Calculated properties

r²SCAN predicts that one He atom captured by the Si monovacancy in hexagonal dipalladium silicide (Pd2Si) (P-62m) (lowest-energy Si site, He coordinated to 9 Pd) has a shortest helium-palladium distance of 2.46 Å and an off-centre distance of helium from the closest ideal silicon site (vacated) of 0.00 Å.